{"formula": "Sc2CoNi3", "sg": "P63/mmc", "xc": "r2SCAN", "ρλ product along the least favorable axis [×10⁻¹⁶ Ω m²]": 26.5}